Simulation summary

r2SCAN+rVV10 predicts that tetraisopropoxohafnium adsorbed on TiN(111) terminated by a full O overlayer where the next N plane would sit, with one H per three O (A = 1.62 nm² per cell) has a shortest adsorbate–surface Hf–O distance (Hf of the adsorbate, O of the surface) of 2.18 angstrom, a shortest adsorbate–surface O–H distance (O of the adsorbate, H of the surface) of 1.39 angstrom, a maximum Hf-O bond elongation upon adsorption of 5 % and a sum of the Bader net atomic charges over the adsorbed molecule of 0.14 e.

r2SCAN+rVV10 predicts that HfCl4 adsorbed on a full inhibitor layer of 3-hexyne (bound by hexyne + H* → C6H11*; 2.7 per nm²) on model native oxide of W: a-WO<sub>3</sub>, 4.1 OH nm⁻² (A = 1.46 nm² per cell) (remark: one patch of a glass that a learned potential made) has a shortest adsorbate–surface Hf–O distance (Hf of the adsorbate, O of the surface) of 2.16 angstrom, a height of the precursor Hf atom above the topmost heavy atom of the undisturbed layer of -1.2 angstrom and a sum of the Bader net atomic charges over the adsorbed molecule of -0.04 e.

r2SCAN+rVV10 gives HfCl4 adsorbed on aminated monoclinic HfO2(001), with 3.8 bridging NH2 and 3.8 bridging OH per nm² (1.06 nm² cell) (remark: the slab has a lower form) a shortest adsorbate–surface Hf–O distance (Hf of the adsorbate, O of the surface) of 2.05 angstrom, a shortest adsorbate–surface Hf–N distance (Hf of the adsorbate, N of the surface) of 2.58 angstrom, a shortest adsorbate–surface Cl–Hf distance (Cl of the adsorbate, Hf of the surface) of 2.89 angstrom, a maximum Hf-Cl bond elongation upon adsorption of 8 % and a sum of the Bader net atomic charges over the adsorbed molecule of -0.13 e.

r2SCAN+rVV10 gives tetrakis(tert-butoxo)hafnium adsorbed on NH<sub>2</sub>/OH/NH-terminated amorphous Si<sub>2</sub>N<sub>2</sub>O (1.7, 3.4 and 3.4 groups/nm², respectively) (A = 1.18 nm² per cell) (remark: a lower, reacted state exists; crowded by its periodic images; one patch of a glass that a learned potential made; the slab has a lower form) a shortest adsorbate–surface Hf–O distance (Hf of the adsorbate, O of the surface) of 2.43 angstrom, a shortest adsorbate–surface O–H distance (O of the adsorbate, H of the surface) of 2.00 angstrom, a maximum Hf-O bond elongation upon adsorption of 5 % and a sum of the Bader net atomic charges over the adsorbed molecule of 0.00 e.

r2SCAN+rVV10 predicts that HfCl4 adsorbed on a full inhibitor layer of (dimethylamino)dimethyl(3,3,3-trifluoropropyl)silane (bound by SiMe2(C2H4CF3)(NMe2) + H* → SiC5H10F3* + C2H7N; 2.1 per nm²) on amorphous SiO2 with 4.1 OH per nm² (1.45 nm² cell) (remark: one patch of a glass that a learned potential made; the slab has a lower form) has a shortest adsorbate–surface Hf–O distance (Hf of the adsorbate, O of the surface) of 2.38 angstrom, a height of the precursor Hf atom above the topmost heavy atom of the undisturbed layer of -2.2 angstrom and a sum of the Bader net atomic charges over the adsorbed molecule of 0.00 e.

r2SCAN+rVV10 predicts that dichlorobis(cyclopentadienyl)hafnium adsorbed on disordered RuO<sub>2</sub> layer on Ru(0001), with 3.8 OH per nm² (a model of ruthenium's native oxide) (A = 1.57 nm² per cell) (remark: includes a rearrangement of the surface; one patch of a glass that a learned potential made) has a shortest adsorbate–surface Hf–O distance (Hf of the adsorbate, O of the surface) of 2.15 angstrom, a shortest adsorbate–surface Cl–Ru distance (Cl of the adsorbate, Ru of the surface) of 2.57 angstrom, a maximum Hf-Cl bond elongation upon adsorption of 17 % and a sum of the Bader net atomic charges over the adsorbed molecule of 0.28 e.